First-principles data

- PtAg₅ [#187]: optB88-vdW (remark: doubtful) density of states within about 0.4 eV of the Fermi energy 0.348 states/eV per atom
- L12 PtCu₃, Li(Pt), 1/8 substitution: DFT-HSE06 density of states within about 0.4 eV of the Fermi energy 0.238 states/eV per atom